formula	space group	case	theory	remark	result
ZrCuAl	P-6m2	(11-20) surface, 4.2 Å film	r2SCAN	-	⟨dNN⟩ 2.599 Å; distance between the top and bottom atomic planes of the slab 2.631 Å; shortest interatomic distance 2.559 Å
NaMg2AlS4(100) surface	I-42m, #121	film thickness 15.0 Å	PET-MAD-S 1.6 (machine-learned potential)	-	surface energy 0.8 J/m²
Sr2Ag3In6	P31m, #157	neutral hydrogen interstitial defect, 33-atom simulation cell, with respect to the elemental phases	PBEsol	-	defect formation energy 0.3 eV
Cr7Ge	Im-3m	far pair	r²SCAN+SOC	doubtful: the run may have ended in a false, metastable or unconverged electronic or spin state	mean density of states in a window of roughly ±0.4 eV centred on EF 0.989 states/eV per atom; total magnetization of the cell 2.147 μB; largest atomic spin magnetic moment 0.435 μB; largest absolute orbital contribution to an atom's magnetic moment 0.002 μB
NbV3B4	Cm, #8	-	PET-MAD-S 1.6 (machine-learned potential)	-	Voigt–Reuss–Hill shear modulus 207.7 GPa; Young's modulus E in the Hill approximation 483.4 GPa; highest Γ-point phonon frequency of the simulation cell 755.9 cm-1; enthalpy of mixing ΔH_mix from the Cmcm end members NbB and VB 61.56 meV atom⁻¹; Poisson's ratio from the Hill-averaged bulk and shear moduli 0.164; aggregate compressional wave velocity VP 9.127 km/s
ZnSnSiO5	Amm2, #38	neutral zinc vacancy (2-fold site), 48-atom simulation cell, with respect to the elemental phases	PBEsol	-	defect formation energy 4.3 eV
MnIr2Co	P4/mmm, #123	chromium replacing manganese, 1 of 8 replaced	r2SCAN	doubtful	largest atomic spin magnetic moment 3.532 μB
W2Co3Ni3	R32	(10-10) surface, 7.7 Å film	PBEsol	-	surface energy 3.0 J/m²
SrZn2P2(101) surface	I4/mmm, #139	film thickness 11.2 Å	PBEsol+U	-	E_vac − E_CBM 3.8 eV
Hf2NbTe6	C2/m	sheet, 2 layers	HISS	-	calculated band gap 0.0 eV
TaNi5	Cmmm	(100) surface, 5.4 Å film	PBEsol	-	surface energy 2.8 J/m²
Ca2Cu3ZnGa4	P-4m2	Ge substituting for Ga (site 3 of 3), 1 in 16	BEEF-vdW	-	mean density of states in a window of roughly ±0.4 eV centred on EF 0.404 states/eV per atom
Ag6Cu	I4/mmm, #139	neutral silver vacancy (site 2 of 3), Cu-rich limit, 35-atom supercell	r2SCAN	-	defect formation energy 0.9 eV
NiCu3(11-20) surface	P-6m2, #187	film thickness 6.2 Å	PBEsol	-	surface energy 2.1 J/m²
Mg2Sn5	P4/mbm, #127	-	PBEsol	-	B0 50 GPa
PtAgO2(110) surface	C2/m, #12	film thickness 8.8 Å	HSE06	-	calculated minimum direct band gap 0.583 eV
BiVO4(010) surface	Pbcn, #60	film thickness 11.9 Å	rMS-RPBEl	-	calculated band gap 2.9 eV
MgTi5Ni6	C2/m	Nb substituting for Ti (site 2 of 3), 1 in 10	PBEsol	-	mean density of states in a window of roughly ±0.4 eV centred on EF 0.946 states/eV per atom
Mg3Hf2TiN6(100) surface	C2/m, #12	film thickness 6.6 Å	MACE-MPA-0 (machine-learned potential)	-	surface energy 1.2 J/m²
HfNb2MoC4(010) surface	C2/m, #12	film thickness 7.9 Å	HSE12s	-	mean density of states in a window of roughly ±0.2 eV centred on EF 0.361 states/eV per atom
Ca2Rh3P	R-3m, #166	neutral calcium-on-rhodium antisite, periodic cell with 24 atoms	r2SCAN	-	mean outward NN displacement Δr around the defect 0.104 Å; largest atomic shift in the host crystal 0.240 Å
AgCd2AlO4(100) surface	I-42m, #121	film thickness 5.1 Å	r2SCAN	-	ionization energy 6.4 eV
Ba6Bi3O2	I4/mmm, #139	-	PBEsol	-	mean density of states in a window of roughly ±0.4 eV centred on EF 0.638 states/eV per atom
LaIrRhAs2	P4/nmm	(100) surface, 6.5 Å film	r2SCAN	-	work function Φ 3.9 eV
cubic double perovskite Sr2CrNbO6	-	-	PBEsol+U	not the ground state	V/N 12 Å^3/atom
FeIr2Pt(100) surface	I-4m2, #119	film thickness 3.8 Å	PBEsol	-	total magnetic moment per atom 0.9 μB per atom
Tl2ReCl6	Fm-3m	Zn substituting for Tl, 1 in 8	PBEsol	not the ground state	total magnetization of the cell 11 μB; largest atomic spin magnetic moment 1.797 μB
Cs5HBr4	Fmmm	-	r2SCAN	-	unit cell dimension a 7.237 Å; b lattice parameter 7.238 Å; c 35.81 Å
V3PtN(100) surface	C2/m, #12	film thickness 8.8 Å	PBEsol	-	work function Φ 4.9 eV
Mg2CdY3Cu3	Amm2, #38	-	r2SCAN	-	mean density of states in a window of roughly ±0.4 eV centred on EF 0.746 states/eV per atom; Voigt–Reuss–Hill shear modulus 25.88 GPa; Young's modulus E in the Hill approximation 68.89 GPa; enthalpy of mixing ΔH_mix from the P-62m end members MgYCu and CdYCu -6.064 meV atom⁻¹; Poisson's ratio from the Hill-averaged bulk and shear moduli 0.331; aggregate compressional wave velocity VP 4.349 km/s
Ca2PtGe2	C2/m	neutral Ca vacancy (8-fold site), 30-atom cell	r²SCAN+SOC	-	mean density of states in a window of roughly ±0.4 eV centred on EF 0.445 states/eV per atom
ordered In0.625Ga0.375Se	Pm, #6	-	PET-OMat-S+D3(BJ) (machine-learned potential)	-	B0 29 GPa